Simulation summary

formula  space group  case  method  result
cubic diamond (C)  -  Mg_C-C_i complex, charge -1, spin 1/2, about Cs symmetry, nucleus: C with 3 C at 1.34 to 1.41 Å, part of the defect and with the most spin  HSE  A_iso(¹³C) 86.5 MHz; axial component b of the carbon-13 hyperfine tensor (A∥ = a + 2b) 79.9 MHz; atomic spin population (Voronoi partitioning) 0.663 electrons; s-orbital spin population in the atom's PAW sphere 0.026 electrons; p-orbital spin population in the atom's PAW sphere 0.430 electrons
4H-SiC  P6_3mc, No. 186  point defect Ta_i, 4H polytype, charge +2, spin 1/2, about Cs symmetry, nucleus: C with 4 Si at 1.88 to 1.89 Å, 4.61 Å from the atom with the most spin, mean of 2 alike  DD-PBE0 on HSE06 geometries  A_iso(¹³C) 7.73 MHz; axial component b of the carbon-13 hyperfine tensor (A∥ = a + 2b) 0.73 MHz; atomic spin population (Voronoi partitioning) 0.007 electrons